Calculated properties

* Zn3BeO4 (Pmn21): r2SCAN elastic constant (C44) 53.9 GPa, elastic constant (C55) 56.1 GPa, elastic constant (C66) 56.1 GPa